First-principles data

[r²SCAN] •In≡P2O dangling bond with an added H, near the HfO₂/InP(001) interface with In termination, in InP, 1.0 Å from the lower cation-terminated InP(001)/HfO₂ interface (no. 2) (remark: one site in one model; a lower structure may be missing; not checked against measurements): Eb (positive = bound) vs. H_i at 6.1 Å depth in InP, EF = (EV + EC)/2 of InP = -0.06 eV, H trapping energy relative to the H interstitial 6.1 Å into InP (positive = bound), EF = EC of InP = 0.90 eV